{"compound": "high-pressure clinoenstatite (MgSiO3)", "space_group": "C2/c", "system": "Cr substituting for Si, 1 in 8", "method": "r2SCAN meta-GGA", "remark": "doubtful: two programs disagree under PBEsol", "largest on-site spin moment [μB]": 1.565}
{"compound": "ordered In1.5Ga1.5BAs4", "space_group": "Pm", "system": "silicon dopant on an indium site (SiIn) (site 1 of 3), 1/6 substitution", "method": "DFT-LDA", "remark": "doubtful", "total magnetization of the cell [μB]": 0.000, "largest on-site spin moment [μB]": 0.000}